Compound, Space group, System, Theory, ΔE relative to P63/m [meV atom⁻¹]
beta-germanium(IV) nitride, No. 176, started as P63, r²SCAN+rVV10, 0.00
willemite-II trisilicon tetranitride, -, -, MS2, 92.53